DFT results

1. Al2NP [R3m], at 7.5 GPa: PBEsol+D3(BJ) calculated band-gap energy 0.00 eV
2. LaLuNb₂O₈ [I4̄], constrained to the LaScNb₂O₈ lattice: HSE06 average distance from each atom to its closest neighbor 1.939 Å, avg. NN distance at the Lu site (8 neighbors) 2.326 Å
3. TiRhNiCu [Pmmm]: HSE06 min. optical phonon freq. at Γ (imag. as negative) 159.3 cm⁻¹
4. Sc4NiCu3 [P4/mmm]: GGA-PBEsol density of states N(E) averaged over approximately EF ± 0.2 eV 0.739 states/eV per atom, polycrystalline shear modulus in the Voigt-Reuss-Hill approximation 40.88 GPa, E_Hill 108.3 GPa, c11 146.1 GPa, c12 81.31 GPa, c13 83.01 GPa